Ca3Ni7Ga2 [R-3m] by r²SCAN → plasma energy 2.91 eV, root-mean-square Fermi velocity 2.79 ×10⁵ m/s, λ × ρ0 17.3 ×10⁻¹⁶ Ω m², lowest plasma frequency ωp 2.32 eV, maximum Drude plasma frequency 3.83 eV, resistivity × MFP along the best axis 11.4 ×10⁻¹⁶ Ω m²
intermetallic Zr8Ni21 [P-1] by r²SCAN → plasma energy 1.69 eV, root-mean-square Fermi velocity 1.45 ×10⁵ m/s, λ × ρ0 27.3 ×10⁻¹⁶ Ω m², lowest plasma frequency ωp 1.52 eV, maximum Drude plasma frequency 1.80 eV, resistivity × MFP along the best axis 24.3 ×10⁻¹⁶ Ω m²
Zr5Bi4 [I4/m] by r²SCAN+rVV10 → plasma energy 2.47 eV, root-mean-square Fermi velocity 2.86 ×10⁵ m/s, λ × ρ0 24.6 ×10⁻¹⁶ Ω m², lowest plasma frequency ωp 2.20 eV, maximum Drude plasma frequency 2.95 eV, resistivity × MFP along the best axis 16.8 ×10⁻¹⁶ Ω m²
Sc4Rh3Ge (scandium rhodium germanide) [Pmmm] by r²SCAN → plasma energy 4.16 eV, root-mean-square Fermi velocity 5.50 ×10⁵ m/s, λ × ρ0 16.4 ×10⁻¹⁶ Ω m², lowest plasma frequency ωp 3.76 eV, maximum Drude plasma frequency 4.48 eV, resistivity × MFP along the best axis 15.2 ×10⁻¹⁶ Ω m²